Calculated properties

Crystal & Symmetry & System & Functional & Remark & Result \\
\hline
substitutional Mg on an Ga site with added H near the amorphous HfO$_2$/amorphous InGaZnO$_4$ interface & - & at a depth of 3.1 Å in amorphous InGaZnO$_4$ from interface 1 & DFT-r2SCAN & one site in one model; includes a wider rearrangement of the stack; not checked against measurements & energy required to remove the H atom to a free atom, with the Fermi level at midgap of amorphous InGaZnO$_4$ 4.52 eV; binding energy E$_b$ referenced to an isolated H atom, positive for a bound state, for the Fermi level at the conduction band minimum of amorphous InGaZnO$_4$ 3.76 eV \\
molybdenum monocarbide (MoC) & P$\bar{6}$m2 & manganese replacing carbon, chemical potentials bounded by the elemental phases or spontaneous vacancy formation, competing compounds not considered & optB86b-vdW on r2SCAN geometries & not checked against measurements & solution energy of Mn under Mo-rich conditions, relative to bulk Mn 3.90 eV; solution energy of Mn under C-rich conditions, relative to bulk Mn 4.35 eV \\
C on O's site with added H near the interface of amorphous Al2O3 on amorphous In3GaZn2O8 & - & 5.3 Å into the amorphous In3GaZn2O8 from interface 1 & DFT-HSE06 & one site in one model; shallow levels aren't counted; the passivant doesn't stay bonded at the defect; includes a wider rearrangement of the stack; its depth differs with its charge & equilibrium charge state over the entire bandgap of amorphous In$_3$GaZn$_2$O$_8$ 7 e \\
a-SiO$_2$ carrying 1.4 free OH nm⁻² & - & reaction Si(CF3COO)4* + 4 H* (on O) → Si vacancy holding 4 H + Si(CF3COO)4(g) at a top Si atom (originally bonded to 4 O), A = 1.45 nm² per surface cell & RPBE//r2SCAN+rVV10 & not checked against measurements; a state is an ion pair, not a neutral adsorbed molecule; a state may be metastable; another Si also takes a fifth neighbour, which the equation doesn't show; crowded by its periodic images; one patch of a glass that a learned potential made; the site is in a strained three-membered ring; the surface is metastable, as it has a lower form & energy required for desorption of the etch product -0.18 eV \\
amorphous In-Ga-Zn oxide (In:Ga:Zn = 2:3:1) & - & O atom (bonded to 2 In and 1 Ga; 3.26 Å from the defect) at an O vacancy (charge +2; the missing O was bonded to 2 In and 2 Ga; nearest metals Ga at 2.2 Å, In at 2.4 Å, In at 2.5 Å, Ga at 3.0 Å and Ga at 3.3 Å) & HSE06 on r2SCAN geometries & such values missed their lab check; a learned potential made the glass & ¹⁷O quadrupole coupling C_Q (eQV_zz/h) 5.09 MHz \\
the aqueous cleavage of the Si-N bond of SiF3-NHBH2 (a cluster model of SiBN) by HF2⁻ & - & 3 further explicit waters, etchant at 1 mol/L, associative path & r2SCAN-D4/SMD//B3LYP-D4 & this method missed its lab check; the change with temperature is unreliable; ωB97M-V's Si-N barriers are far below those from measured etch rates & log10 of the reaction rate per bond in 1/s from the Eyring equation at 80 °C with 1 M etchant 5.8 \\
CdSe:I (wurtzite, P63mc) with I_Se on 6.25% of the Se sublattice, 1.1×10²¹ cm⁻³ & - & periodic dopant array, charge state q = 0, cell fixed to the undoped r2SCAN+rVV10 lattice, no SOC & HSE06 on r2SCAN geometries & not checked against measurements & dopant-induced VB edge shift (host-core reference) -0.048 eV; valence-band-edge spectral weight after doping 90 %; fraction of the valence band edge state on iodine 1.0 %; CBM shift upon doping, with host-core alignment -0.142 eV; spectral weight retained by the conduction band edge 98 %; fraction of the conduction band edge state on iodine 1.6 % \\
RuCl4 adsorbed on Ru/Si-terminated CsCl-type RuSi(110) precovered with 14.4 Si per nm² & - & 0.97 nm² cell & rev-vdW-DF2 & - & Bader net charge Q$_{ads}$ -1.79 e; ΔWF on adsorption 0.89 eV; maximum harmonic vibrational wavenumber of the adsorbate 314 cm^-1 \\
Ru substitution for Ni at the (111) TB in MnP-type NiSi & - & one segregated atom for every 1.14 nm² of boundary & RPBE & not checked against measurements & min E$_{seg}$ vs. substitutional solute in bulk NiSi (E$_{seg}$ < 0: segregation favored) -0.24 eV \\
hydroxylated monoclinic HfO2(-111), with 2.3 terminal OH, 2.3 bridging OH and 2.3 H2O per nm² & - & one impact of a neutral 25 eV Ar atom, incident along the normal, aimed at a point 0.1 Å from the highest Hf atom, on a line that passes 1.78 Å from O 1.0 Å below the top and 0.10 Å from Hf 2.1 Å below the top, slab at 0 K & r2SCAN molecular dynamics & the total energy wasn't well conserved; one trajectory, not a mean & maximum recoil energy of any O target atom 2.13 eV; maximum recoil energy of any Hf target atom 10.88 eV; maximum recoil energy of any H target atom 0.26 eV \\
interstitial molecular N$_2$ in amorphous InGaZnO$_4$ & - & next to a void, where at charge 0 it settles as molecular N$_2$, both N atoms lacking metal bonds, Fermi level at the bottom of the conduction band, N$_2$ gas as the reference state & HISS & a learned potential made the glass; not checked against measurements; without dispersion; one site in one model; includes a lasting rearrangement of the glass & energy required to form the defect in charge state 0 1.25 eV \\
clean NiAl(110) surface & - & ordered monolayer of the phosphonic acid C11H23O3P (R-PO(OH)2 → RPO3H* + ½ H2, R = undec-10-enyl), 3.46 molecules per square nanometre, with 2 in the computational cell & r2SCAN+rVV10 on rev-vdW-DF2 geometries & this kind of calculation missed its lab check; such changes were mostly too negative & change in work function after coating (Δφ) -1.53 eV \\
bare Ir(111) surface & - & ordered monolayer of the thiol C11H22S (R-SH → RS* + ½ H2, R = undec-10-enyl), 5.24 molecules per square nanometre, with 1 in the computational cell & r2SCAN+rVV10 on rev-vdW-DF2 geometries & not checked against measurements & work function of the surface without the monolayer 5.64 eV \\
hydroxylated bixbyite Y$_2$O$_3$(111) surface with 3.1 bridging OH groups per nm² & - & surface Y atom (bonded to 5 O, and to Cl of the adsorbate; 1.2 Å below the adsorbate-free surface's top heavy atom) beside reacted HfCl4 (split into Cl3Hf (on O and Y) and Cl (on Y)), adsorption density 0.52 nm⁻² & HSE06 ΔSCF on r2SCAN+rVV10 geometries & its lab check passed, but had no case like this; its calibration, in a metal, may not carry over; other products may be lower; less sure for a transition metal in a compound & Y 3d5/2 BE (vs. E$_{vac}$ of the adsorbate-free surface, one-point calibration to experiment) 160.17 eV \\
interstitial oxygen near the interface between amorphous La$_2$O$_3$ and the underlying amorphous SiO$_2$ & - & in a-La$_2$O$_3$, 4.4 Å from interface 1, bonded to 2 La + 1 Si for q = +2 and 2 La + 1 Si for q = -2 & DFT-HSE06 & one site in one model; a metastable level; includes a wider rearrangement of the stack; the defect moves or rebonds away from this site; its depth differs with its charge; this method missed its lab check & defect level (-1/-2) above E$_V$ of a-La$_2$O$_3$ 1.10 eV; E$_c$ − E(-1/-2), amorphous La$_2$O$_3$ 3.63 eV; defect level (-1/-2) above E$_V$ of a-SiO$_2$ 3.17 eV; E$_c$ − E(-1/-2), amorphous SiO$_2$ 4.30 eV \\
bare Ta(110) surface & - & ordered monolayer of the carboxylic acid C7H6O2 (R-COOH → RCOO* + ½ H2, R = phenyl), 4.35 molecules per square nanometre, with 2 in the computational cell & rev-vdW-DF2 & a carboxylate has bent over, and binds through its carbon too & average number of bonds formed with the substrate 7 per molecule; average O(molecule)–Ta(surface) bond distance 2.17 Å; average C(molecule)–Ta(surface) bond distance 2.48 Å \\
methanol on the bare TiC(100) surface & - & undissociated, 0.82 molecules/nm² & rev-vdW-DF2 & the same calculation in r2SCAN+rVV10 missed its lab check & adsorption energy (negative if bound) -0.74 eV \\
aqueous Si–Ge hydrolysis (cluster: SiH$_2$(OH)-GeH$_3$, model for: SiGe, reagent: H2O, assisting species: NH$_3$) & - & 3 additional explicit water molecules, 1 M etchant, associative mechanism & PBE0-D3(BJ)/SMD//B3LYP-D4 & this method missed its lab check & Gibbs free energy of the reactant complex relative to the separated reactants at 25 °C 9.7 kJ/mol; Gibbs energy of activation for TS1 measured from the separated reactants (Si-O formation and H transfer, 25 °C) 42.6 kJ/mol; Gibbs free energy of the first intermediate (adduct) relative to the separated reactants at 25 °C 38.9 kJ/mol; G$_{rel}$(TS2) at 25 °C (Si–Ge bond rupture, isolated reactants = 0) 44.1 kJ/mol; ΔG of the second intermediate vs. separated reactants (bond broken, new group bound to the center, 25 °C) 6.0 kJ/mol; Gibbs energy ΔG of transition state 3 (hydrogen transfer step) with respect to infinitely separated reactants at 25 °C 17.0 kJ/mol \\
non-crystalline In–Ga–Zn oxide with [In]:[Ga]:[Zn] = 1:3:6 & - & 42 Zn atoms, sample 7, generated by quenching, no defect introduced & r2SCAN with semicore states & such values missed their lab check; a learned potential made the glass & mean abs(C_Q) of Zn-67 over all sites 21.8 MHz; magnitude of the ⁶⁷Zn quadrupole coupling constant C_Q averaged over the 38 atoms with 4 O nearest neighbors 21.1 MHz; magnitude of the ⁶⁷Zn quadrupole coupling constant C_Q averaged over the 3 atoms with 5 O nearest neighbors 16.5 MHz \\
dissociative electron attachment to Pt(OH)(acetylacetonate) in the gas phase, giving Pt(OH) + the acetylacetonate anion & - & acac: acetylacetonato & B2GP-PLYP-D3(BJ)//ωB97X-D3(BJ) & not checked against measurements & E$_{th}$ (thermochemical, 0 K) 0.77 eV \\
non-crystalline In–Ga–Zn oxide with [In]:[Ga]:[Zn] = 5:1:6 & - & Zn atom (neighbours O at 1.91, 1.96, 1.98, 2.10 and 2.27 Å; nearest metal Zn at 2.83 Å; 2.67 Å from the defect) at interstitial H (charge +1; as a hydroxyl; nearest metals In at 2.6 Å, In at 2.6 Å, Zn at 2.7 Å, Zn at 2.7 Å and In at 3.0 Å) & DFT-r2SCAN & such values missed their lab check; a learned potential made the glass & nuclear quadrupole coupling constant C_Q of ⁶⁷Zn 16.1 MHz; electric field gradient asymmetry parameter 0.35 \\
magnesium aluminate spinel & - & niobium replacing aluminum & DFT-r2SCAN & the spin is unsure & number of unpaired spins in charge state +2 0.0; number of unpaired spins in charge state +1 1; number of unpaired spins in charge state 0 2; number of unpaired spins in charge state -1 3; μ_Nb in the PAW sphere at defect charge state q = +1 0.78 μ_B; μ_Nb in the PAW sphere at defect charge state q = 0 1.48 μ_B \\
non-crystalline In–Ga–Zn oxide with [In]:[Ga]:[Zn] = 1:4:1 & - & O atom (bonded to 1 In and 2 Ga; 3.06 Å from the defect) at interstitial H (charge -1; as a hydroxyl; nearest metals Ga at 2.3 Å, Ga at 2.4 Å, Ga at 2.6 Å, Ga at 2.7 Å and Ga at 2.8 Å) & HSE06 on r2SCAN geometries & such values missed their lab check; a learned potential made the glass; metals trap two of the electrons, and in HSE06 such forms are almost never as stable as charge +1; includes a lasting rearrangement of the glass & ¹⁷O quadrupole coupling C_Q (eQV_zz/h) 4.86 MHz \\
gold (Au) & Fm$\bar{3}$m & B$_{\mathrm{i}}$ diffusion, B$_2$H$_6$ and H$_2$ partial pressures of 1 bar each, dilute-solution approximation, compound formation neglected & PBEsol + harmonic transition-state theory on rescaled r2SCAN geometries and vibrations & the same calculation in r2SCAN missed its lab check on diffusivities & base-10 logarithm of the permeability in atoms per meter per second at 100 °C -1.5; base-10 logarithm of the permeability in atoms per meter per second at 400 °C 11.6 \\
the gas-phase ligand exchange NiCl2 + SiH3N(CH3)2 → Ni(N(CH3)2)Cl + SiH3Cl & - & - & ωB97X-D3(BJ) & - & Ni–N internuclear separation for the new bond in the first-listed product 1.77 Å; MBO(Ni–N) for the new bond in the first product 1.07; Ni Hirshfeld charge (first product) 0.34 e; Si-Cl bond length in the second product (bond formed by the reaction) 2.05 Å; Mayer bond order of the new Si-Cl bond in the second product 1.13; partial atomic charge of silicon in the second product (Hirshfeld method) 0.34 e \\
Sn_2 cluster on the clean wurtzite ZnO(10$\bar{1}$0) surface & - & most stable configuration found, no reaction with the surface & rev-vdW-DF2 & the same calculation in r2SCAN+rVV10 missed its lab check; rests on an intact structure that is metastable against reacting with the surface & cluster binding energy per atom vs. separated adatoms on the surface (positive = bound) 0.36 eV; dissociation energy for loss of one atom as an isolated adatom 0.72 eV \\
hydroxylated anatase TiO2(001), with 4.7 terminal OH per nm² & - & reaction O-H* + O-TiBr3* → (O)2TiBr2* + HBr (later ligand exchange; following O-H* + TiBr4 → O-TiBr3* + HBr; the grafted Ti is bonded to one O and one OH of the surface), 1.28 nm² cell & RPBE//r2SCAN+rVV10 & r2SCAN+rVV10 missed its lab check on barriers & activation energy 0.34 eV; ΔE‡_rev (adsorbed products) 0.36 eV \\
CH$_3$C(CH$_2$)O(ads) → CH$_3$C(CH)O(ads) + H(ads) on the Pt(111) surface & - & - & harmonic transition-state theory on r2SCAN+rVV10//rev-vdW-DF2 & the same calculation in rev-vdW-DF2 missed its lab check on barriers & log10 of the forward rate coefficient in s⁻¹ at 200 °C 8.6; log10 of the forward rate coefficient in s⁻¹ at 300 °C 9.4; log10 of the forward rate coefficient in s⁻¹ at 400 °C 10.0; log10 of the reverse reaction rate per site in s⁻¹ at unit coverages and 300 °C 6.0 \\
lone Mg adatom on W(110) with 0.5 ML of O preadsorbed at threefold hollows in a (2×1) pattern & - & surface reaction allowed & r2SCAN+rVV10 & this method missed its lab check; it reacts with the surface, and a lower structure may well be missing & E$_b$ = E$_{slab}$ + E$_{atom}$ − E$_{slab}$+atom 2.05 eV \\
Al(hfac)Cl2 adsorbed on Al/Cu-terminated θ-CuAl2(101) & - & hfac: hexafluoroacetylacetonate & rev-vdW-DF2 & the surface itself rearranges & adsorption zero-point energy difference, adsorbed minus free state -0.04 eV; Bader net charge Q$_{ads}$ -1.77 e; ΔΦ upon adsorption (1 adsorbate per 1.88 nm²) 0.58 eV; maximum harmonic vibrational wavenumber of the adsorbate 3075 cm^-1 \\
reconstructed clean C54-TiSi$_2$(001) after adsorption of 3.8 F per nm² & - & reaction HF(g) → F(surface) + 1/2 H2(g), A = 1.57 nm² per surface cell & rev-vdW-DF2//r2SCAN+rVV10 & not checked against measurements; a rebuilt layer, which a real surface needn't reach & average ΔE of reaction over the coverage range from zero to the present coverage -1.75 eV \\
aqueous reaction HOOCCOOH + Mo(O)2(OH)(OMo(O)2(OH)) → Mo(O)2(OH)(OC(O)(C(O)(OH))) + Mo(O)2(OH)2 & - & 1 M in pure H2O, no dissociation, no explicit solvent waters & PBE0-D3(BJ)/SMD//B3LYP-D4 & checked against only a few measurements & free energy of reaction ΔG$_r$ (T = 25 °C) 31.4 kJ/mol \\